First-principles data

Q: What does LDA (VWN) give for CuPt-ordered In$_{0.5}$Ga$_{0.5}$As?
A: The calculated energy gap is 0.0 eV.
When In0.5Ga0.5As (alloy, F-43m) is measured, the band gap is 0.81 eV.

Task: estimate the revPBE result for ScGaO$_3$ in #155 (constrained to the InGaO$_3$ lattice).
Answer: calculated energy gap 3.2 eV

Q: What does WC give for NiPtCu6 in Fm-3m?
A: The calculated energy gap is 0.0 eV.

Q: What does HSE06 give for high quartz (silica) (biaxially strained by +2% in the (11-20) plane)?
A: The calculated energy gap is 7.4 eV.
Experiment gives unstrained SiO2 (quartz, P3121) a band gap of 9.0 eV (approximate).

Q: What does HSE06@PBE give for GaAl$_2$P$_3$ in #36 (ordering with Cmc21 symmetry, 56% of pairs unlike)?
A: The calculated energy gap is 2.5 eV.

Task: estimate the PBE+D3 result for La6ZnPbC2 in P4/mmm.
Answer: calculated energy gap 0.0 eV

Task: estimate the GGA-PBEsol result for Fe$_2$NiB$_3$ in #63.
Answer: calculated energy gap 0.0 eV

Task: estimate the HSE06 result for Mg$_3$ZrHf$_2$O$_9$ in #123.
Answer: calculated energy gap 2.0 eV

Q: What does HSEsol give for half-Heusler HfPtGe in F-43m?
A: The calculated energy gap is 1.5 eV.

Q: What does revPBE give for ordered Ge$_{0.875}$Si$_{0.125}$ in #156 (-2.25% [11-20] uniaxial strain) (remark: doubtful: so small a gap may close between the k-points)?
A: The calculated energy gap is 0.1 eV.

Q: What does HSE06 give for ordered Hf$_{0.5}$Zr$_{0.25}$Ti$_{0.25}$O$_2$ in #10 (uniaxially strained by +1.5% along [001], zero transverse strain)?
A: The calculated energy gap is 3.9 eV.

Task: estimate the GGA-PBEsol result for La2Ge in P63/mmc.
Answer: calculated energy gap 0.0 eV